First-principles data

r2SCAN meta-GGA gives C at the asymmetric 61.9° grain boundary (1 -5 5)/(-7 -1 1) (Σ17) in fluorite CoSi2 (lowest arrangement found, 3.96 solute atoms per nm²) (remark: not checked against measurements; a lower structure may exist) an average segregation energy per impurity atom with respect to its preferred site in bulk CoSi2 (negative = favourable) of -1.22 eV.